Relaxed structures from a DFT study of Ge on Y's site next to Si on Y's site in Y2O3 (Ia-3); on the Y site with 6 O at a mean 2.28 Å and the Y site with 6 O at a mean 2.28 Å

They can include metastable forms, forms that only their symmetry keeps from distorting, and reference structures, such as a clean host or a free molecule. Many lattices were held, and may come from another functional. Learned potentials proposed many of the starting structures, and made any amorphous part.

A supercell with the defect (1 Ge, 96 O, 1 Si and 62 Y atoms, charge +1, net moment 1 μB), relaxed in HSE06:
160
Lattice="0 -10.6089 -10.6089 -10.6089 10.6089 0 10.6089 0 -10.6089" pbc="T T T"
O 6.779 -6.677 -20.178
O 9.427 -8.995 -19.71
O 1.447 -1.163 -19.54
Y 7.618 -5.307 -18.562
Y -2.299 0.073 -18.539
Y 5.312 -2.642 -18.228
Y 0.007 2.664 -18.2
O 9.242 -6.31 -17.363
O 3.933 -4.256 -17.409
O 1.386 1.066 -17.371
O 6.358 -6.795 -17.29
O 1.04 -3.826 -17.28
O -1.081 -1.475 -17.32
O 6.804 -3.918 -16.95
O 3.841 -1.382 -16.948
O -1.495 1.387 -16.891
Y 7.96 -7.592 -15.897
Y 5.308 -5.305 -15.921
Y 2.656 -3.004 -15.917
Y -2.652 -2.315 -15.916
Y 0.005 -0.002 -15.905
Y 2.655 2.317 -15.895
O 3.82 -6.732 -14.861
O -1.486 -3.94 -14.875
O 1.487 -1.393 -14.87
O -3.889 1.383 -14.866
O 9.153 -3.872 -14.833
O 4.26 -3.836 -14.533
O -4.277 -1.495 -14.539
O 6.39 -1.487 -14.514
O 1.043 1.485 -14.523
O -1.033 3.849 -14.524
O 6.674 -6.355 -14.401
O 1.387 -4.281 -14.41
O -1.395 -1.057 -14.422
O 3.937 1.049 -14.408
O 3.785 -9.734 -14.331
Y 5.293 -7.947 -13.598
Y -0.005 -2.669 -13.611
Si 2.729 -10.553 -13.304
Y -2.29 -5.342 -13.252
Y 2.999 -5.325 -13.262
Y -3.022 -0.003 -13.271
Y 2.302 -0.004 -13.262
Y -2.294 5.319 -13.264
Y 7.617 -0.037 -13.249
Y 0.091 -8.064 -12.968
Y -5.324 -2.66 -12.925
Y 5.296 -2.661 -12.916
Y -0.004 2.654 -12.914
O 2.03 -9.398 -12.344
O -6.91 -0.894 -12.295
O 1.395 -6.467 -12.109
O -3.945 -4.25 -12.113
O 6.692 -4.249 -12.085
O 3.922 -1.055 -12.104
O -1.398 1.042 -12.111
O 1.375 4.279 -12.118
O 4.283 -6.789 -11.98
O -1.04 -3.858 -11.989
O 1.037 -1.495 -11.996
O -4.278 1.492 -11.996
O 6.414 1.472 -11.997
O 4.261 3.844 -11.985
O -1.058 6.79 -12.004
O -1.455 -6.775 -11.676
O 3.81 -3.939 -11.662
O -3.897 -1.378 -11.664
O 6.789 -1.39 -11.65
O 1.482 1.384 -11.654
O -1.495 3.928 -11.652
Y 2.702 -7.675 -10.65
Ge 10.383 -0.209 -10.666
Y 0.004 -5.367 -10.614
Y -5.321 -5.276 -10.597
Y -2.654 -3.011 -10.62
Y 2.644 -2.317 -10.62
Y -8.068 -2.232 -10.563
Y -5.317 0.039 -10.597
Y -0.004 -0.004 -10.621
Y 5.303 0.001 -10.61
Y -2.654 2.309 -10.617
Y 7.969 2.311 -10.553
Y 2.647 3.008 -10.616
Y -5.302 5.306 -10.604
Y -0.006 5.312 -10.611
Y -2.659 7.604 -10.634
O -1.42 9.376 -9.69
O 1.487 -3.952 -9.57
O -1.497 -1.393 -9.58
O -6.81 1.368 -9.556
O 3.809 1.387 -9.576
O -3.812 3.925 -9.555
O 1.49 6.679 -9.583
O -6.344 -1.485 -9.293
O 1.085 -6.842 -9.246
O -4.245 -3.809 -9.227
O 4.259 -1.497 -9.237
O -1.058 1.488 -9.239
O 1.033 3.82 -9.248
O -4.256 6.804 -9.231
O -1.373 -4.284 -9.138
O 1.379 -1.06 -9.141
O -3.944 1.031 -9.139
O 6.644 1.031 -9.102
O -6.691 4.234 -9.144
O 3.918 4.264 -9.124
O -1.395 6.4 -9.131
Y 0.008 -2.66 -8.316
Y -5.3 2.654 -8.291
Y 5.294 2.655 -8.298
Y 0.025 7.955 -8.265
Y 2.309 -5.316 -7.963
Y -2.298 -0.013 -7.967
Y 2.996 -0.001 -7.986
Y -2.989 5.308 -7.954
Y 2.31 5.316 -7.972
Y -7.623 -0.001 -7.925
Y -0.001 2.656 -7.631
Y -5.301 7.953 -7.621
O 1.381 1.022 -6.852
O -3.911 -1.042 -6.793
O -1.371 4.255 -6.792
O -6.693 6.361 -6.765
O -3.947 9.568 -6.792
O 1.08 -3.765 -6.657
O -1.011 -1.478 -6.684
O -6.332 1.505 -6.661
O 4.257 1.479 -6.662
O -4.248 3.813 -6.685
O -1.492 1.369 -6.363
O 1.511 3.933 -6.398
O -3.82 6.683 -6.358
O 3.778 -1.378 -6.345
O -9.105 3.965 -6.323
Y 0.013 -5.252 -5.281
Y -2.618 -2.297 -5.311
Y -5.289 0.008 -5.297
Y 5.3 -0.029 -5.332
Y 0.001 0.106 -5.3
Y 2.598 2.329 -5.342
Y -2.637 2.995 -5.292
Y -5.288 5.283 -5.298
Y 0.009 5.271 -5.283
Y -7.883 7.611 -5.291
O -3.783 1.368 -4.237
O 0.821 1.781 -4.224
O -6.796 3.938 -4.236
O -1.068 3.814 -3.884
O -6.324 6.783 -3.931
O -1.317 -1.009 -3.82
O -3.925 4.247 -3.815
O -9.208 6.524 -3.774
O 1.815 -0.973 -3.665
Y -5.292 2.653 -2.982
Y 0.002 -2.554 -2.884
Y -7.611 5.331 -2.637
O -1.225 0.802 -1.302
O -6.821 6.769 -1.046
O -9.98 9.107 -1.005
